First-principles data

| compound | symmetry | theory | average distance from Na to its 6 nearest neighbors [Å] |
|---|---|---|---|
| Na5LiBi2O8 | Cmmm | r2SCAN | 2.412 |
| orthorhombic NaLi$_{2}$Sc$_{6}$Nb$_{3}$N$_{12}$ | Fmm2, No. 42 | HSE06 | 2.346 |